Calculated properties

[DFT-r2SCAN] Nb6NiLi5O18 (#143): mean specific surface energy of the Wulff polyhedron = 0.94 J m-2, dominant facet family's share of the equilibrium crystal shape (ECS) area = 78 %, equilibrium morphology flatness = 1, Wulff shape elongation = 1.07, Wulff shape sphericity Ψ = 0.87, formation energy at a particle size of 5 nm = -2.588 eV atom⁻¹
[r²SCAN+rVV10] AlMgLi4 (#156): mean specific surface energy of the Wulff polyhedron = 0.76 J m-2, dominant facet family's share of the equilibrium crystal shape (ECS) area = 24 %, equilibrium morphology flatness = 1.16, Wulff shape elongation = 1, Wulff shape sphericity Ψ = 0.96, formation energy at a particle size of 5 nm = 0.029 eV atom⁻¹
[r²SCAN+rVV10] Hf2AsTe2 (#166): mean specific surface energy of the Wulff polyhedron = 0.39 J m-2, dominant facet family's share of the equilibrium crystal shape (ECS) area = 66 %, equilibrium morphology flatness = 4.11, Wulff shape elongation = 1, Wulff shape sphericity Ψ = 0.66, formation energy at a particle size of 5 nm = -0.951 eV atom⁻¹
[r²SCAN+rVV10] Y2SbSe (R-3m): mean specific surface energy of the Wulff polyhedron = 0.719 J m-2, dominant facet family's share of the equilibrium crystal shape (ECS) area = 96 %, equilibrium morphology flatness = 1.01, Wulff shape elongation = 1, Wulff shape sphericity Ψ = 0.81, formation energy at a particle size of 5 nm = -1.554 eV atom⁻¹
[r²SCAN+rVV10] Sn2Ag3La (#191): mean specific surface energy of the Wulff polyhedron = 0.793 J m-2, equilibrium morphology flatness = 1, Wulff shape elongation = 1.13, Wulff shape sphericity Ψ = 0.94, formation energy at a particle size of 5 nm = -0.059 eV atom⁻¹
[DFT (LDA)] Cu3PdCa4 (#25): mean specific surface energy of the Wulff polyhedron = 0.78 J m-2, dominant facet family's share of the equilibrium crystal shape (ECS) area = 43 %, equilibrium morphology flatness = 1.39, Wulff shape elongation = 1.04, Wulff shape sphericity Ψ = 0.89, formation energy at a particle size of 5 nm = -0.133 eV atom⁻¹
[r²SCAN+rVV10] Sc4Sb3Te (#194): mean specific surface energy of the Wulff polyhedron = 1.07 J m-2, equilibrium morphology flatness = 1.047, Wulff shape elongation = 1, Wulff shape sphericity Ψ = 0.96, formation energy at a particle size of 5 nm = -1.002 eV atom⁻¹
[r²SCAN+rVV10] alpha-Gd: mean specific surface energy of the Wulff polyhedron = 1.113 J m-2, equilibrium morphology flatness = 1, Wulff shape elongation = 1, Wulff shape sphericity Ψ = 0.96, formation energy at a particle size of 5 nm = 0.289 eV atom⁻¹
[r²SCAN+rVV10] La4As3S (#166): mean specific surface energy of the Wulff polyhedron = 0.78 J m-2, dominant facet family's share of the equilibrium crystal shape (ECS) area = 100 %, equilibrium morphology flatness = 1.009, Wulff shape elongation = 1, Wulff shape sphericity Ψ = 0.81, formation energy at a particle size of 5 nm = -1.807 eV atom⁻¹
[DFT-PBEsol] MnP-type NiSi (Pnma): mean specific surface energy of the Wulff polyhedron = 1.98 J m-2, dominant facet family's share of the equilibrium crystal shape (ECS) area = 30 %, equilibrium morphology flatness = 1.05, Wulff shape elongation = 1.07, Wulff shape sphericity Ψ = 0.96, formation energy at a particle size of 5 nm = -0.407 eV atom⁻¹
[DFT-r2SCAN] TlNbHf2 (#63): mean specific surface energy of the Wulff polyhedron = 1.677 J m-2, dominant facet family's share of the equilibrium crystal shape (ECS) area = 31 %, equilibrium morphology flatness = 1.09, Wulff shape elongation = 1.12, Wulff shape sphericity Ψ = 0.94, formation energy at a particle size of 5 nm = 0.272 eV atom⁻¹
[DFT-r2SCAN] Ga3Sr3N5 (#2): mean specific surface energy of the Wulff polyhedron = 0.996 J m-2, dominant facet family's share of the equilibrium crystal shape (ECS) area = 17 %, equilibrium morphology flatness = 1.22, Wulff shape elongation = 1.19, Wulff shape sphericity Ψ = 0.91, formation energy at a particle size of 5 nm = -0.642 eV atom⁻¹
[r²SCAN+rVV10] CuNa3Se2 (#167): mean specific surface energy of the Wulff polyhedron = 0.43 J m-2, dominant facet family's share of the equilibrium crystal shape (ECS) area = 48 %, equilibrium morphology flatness = 1, Wulff shape elongation = 1.232, Wulff shape sphericity Ψ = 0.94, formation energy at a particle size of 5 nm = -0.874 eV atom⁻¹
[DFT-r2SCAN] rocksalt EuO: mean specific surface energy of the Wulff polyhedron = 0.68 J m-2, equilibrium morphology flatness = 1, Wulff shape elongation = 1, formation energy at a particle size of 5 nm = -2.931 eV atom⁻¹
[DFT-r2SCAN] Ti5HfC3 (#12): mean specific surface energy of the Wulff polyhedron = 2.155 J m-2, equilibrium morphology flatness = 1.01, Wulff shape elongation = 1, Wulff shape sphericity Ψ = 0.87, formation energy at a particle size of 5 nm = -0.482 eV atom⁻¹
[DFT-r2SCAN] GeSi2O6 (#5): mean specific surface energy of the Wulff polyhedron = 0.97 J m-2, dominant facet family's share of the equilibrium crystal shape (ECS) area = 50 %, equilibrium morphology flatness = 2.35, formation energy at a particle size of 5 nm = -2.467 eV atom⁻¹
[DFT-PBEsol] NbS (P-6m2), face: (0 0 1) (remark: with most of the surface rearranged): mean specific surface energy of the Wulff polyhedron = 1.26 J m-2, dominant facet family's share of the equilibrium crystal shape (ECS) area = 57 %, equilibrium morphology flatness = 1, Wulff shape elongation = 1.08, Wulff shape sphericity Ψ = 0.97, formation energy at a particle size of 5 nm = -0.941 eV atom⁻¹
[r²SCAN+rVV10] Bi3Ca2Ba2 (#43): mean specific surface energy of the Wulff polyhedron = 0.534 J m-2, dominant facet family's share of the equilibrium crystal shape (ECS) area = 24 %, equilibrium morphology flatness = 1.04, Wulff shape elongation = 1.04, Wulff shape sphericity Ψ = 0.96, formation energy at a particle size of 5 nm = -0.906 eV atom⁻¹
[DFT-r2SCAN] V3C (C2221): mean specific surface energy of the Wulff polyhedron = 2.98 J m-2, dominant facet family's share of the equilibrium crystal shape (ECS) area = 29 %, equilibrium morphology flatness = 1.04, Wulff shape elongation = 1.04, Wulff shape sphericity Ψ = 0.97, formation energy at a particle size of 5 nm = -0.086 eV atom⁻¹
[DFT-PBEsol] Lu4SiS3 (I4/mmm), face: (0 0 1): mean specific surface energy of the Wulff polyhedron = 0.81 J m-2, equilibrium morphology flatness = 1, Wulff shape elongation = 1.06, Wulff shape sphericity Ψ = 0.81, formation energy at a particle size of 5 nm = -1.575 eV atom⁻¹, {001} Wulff area fraction = 32 %
[r²SCAN+rVV10] Hf3ScSi4 (#25): mean specific surface energy of the Wulff polyhedron = 1.92 J m-2, dominant facet family's share of the equilibrium crystal shape (ECS) area = 53 %, equilibrium morphology flatness = 1.072, Wulff shape elongation = 1.11, Wulff shape sphericity Ψ = 0.91, formation energy at a particle size of 5 nm = -0.605 eV atom⁻¹
[r²SCAN+rVV10] Ba2Zn3Ga5 (P-4m2): mean specific surface energy of the Wulff polyhedron = 0.967 J m-2, dominant facet family's share of the equilibrium crystal shape (ECS) area = 32 %, equilibrium morphology flatness = 1, Wulff shape elongation = 1, Wulff shape sphericity Ψ = 0.96, formation energy at a particle size of 5 nm = -0.269 eV atom⁻¹
[r²SCAN+rVV10] CaGa2I6 (R-3) (remark: with most of the surface rearranged): mean specific surface energy of the Wulff polyhedron = 0.19 J m-2, equilibrium morphology flatness = 1, Wulff shape elongation = 1.254, formation energy at a particle size of 5 nm = -0.870 eV atom⁻¹
[DFT-r2SCAN] Sc3MgIn4 (P4/mmm): mean specific surface energy of the Wulff polyhedron = 1.03 J m-2, equilibrium morphology flatness = 1, Wulff shape elongation = 1.18, Wulff shape sphericity Ψ = 0.93, formation energy at a particle size of 5 nm = -0.289 eV atom⁻¹
[DFT-PBEsol] RuMoV2 (#225): mean specific surface energy of the Wulff polyhedron = 3.236 J m-2, dominant facet family's share of the equilibrium crystal shape (ECS) area = 47 %, equilibrium morphology flatness = 1, Wulff shape elongation = 1, Wulff shape sphericity Ψ = 0.97, formation energy at a particle size of 5 nm = 0.076 eV atom⁻¹
[DFT-r2SCAN] Rh3Sc2Li (#123): mean specific surface energy of the Wulff polyhedron = 1.678 J m-2, dominant facet family's share of the equilibrium crystal shape (ECS) area = 21 %, equilibrium morphology flatness = 1.3, Wulff shape elongation = 1, Wulff shape sphericity Ψ = 0.95, formation energy at a particle size of 5 nm = -0.563 eV atom⁻¹
[r²SCAN+rVV10] AuGeTe (#29): mean specific surface energy of the Wulff polyhedron = 0.49 J m-2, dominant facet family's share of the equilibrium crystal shape (ECS) area = 42 %, equilibrium morphology flatness = 1.394, Wulff shape elongation = 1.05, Wulff shape sphericity Ψ = 0.84, formation energy at a particle size of 5 nm = 0.072 eV atom⁻¹
[r²SCAN+rVV10] ZrHf3C2 (#166): mean specific surface energy of the Wulff polyhedron = 2.38 J m-2, dominant facet family's share of the equilibrium crystal shape (ECS) area = 66.4 %, equilibrium morphology flatness = 1.01, Wulff shape elongation = 1, Wulff shape sphericity Ψ = 0.91, formation energy at a particle size of 5 nm = -0.449 eV atom⁻¹
[r²SCAN+rVV10] HgCu2O4 (#2): mean specific surface energy of the Wulff polyhedron = 0.56 J m-2, dominant facet family's share of the equilibrium crystal shape (ECS) area = 34 %, equilibrium morphology flatness = 2.164, Wulff shape elongation = 1.63, Wulff shape sphericity Ψ = 0.74, formation energy at a particle size of 5 nm = -0.444 eV atom⁻¹
[DFT-r2SCAN] Ni4Mn (#65): mean specific surface energy of the Wulff polyhedron = 2.29 J m-2, equilibrium morphology flatness = 1.01, Wulff shape elongation = 1.01, Wulff shape sphericity Ψ = 0.93, formation energy at a particle size of 5 nm = 0.043 eV atom⁻¹
[DFT-r2SCAN] In3Se2S2 (#12): mean specific surface energy of the Wulff polyhedron = 0.24 J m-2, dominant facet family's share of the equilibrium crystal shape (ECS) area = 40 %, equilibrium morphology flatness = 1.51, Wulff shape elongation = 1.13, Wulff shape sphericity Ψ = 0.84, formation energy at a particle size of 5 nm = -0.626 eV atom⁻¹
[r²SCAN+rVV10] In3ZnLa (#107): mean specific surface energy of the Wulff polyhedron = 0.823 J m-2, dominant facet family's share of the equilibrium crystal shape (ECS) area = 68 %, equilibrium morphology flatness = 1, Wulff shape elongation = 1.19, Wulff shape sphericity Ψ = 0.92, formation energy at a particle size of 5 nm = -0.310 eV atom⁻¹